First-principles data

compound	space group	theory	density of states within about 0.4 eV of the Fermi energy [states/eV per atom]
Ru2CuAl3	Cmmm	PBEsol	0.311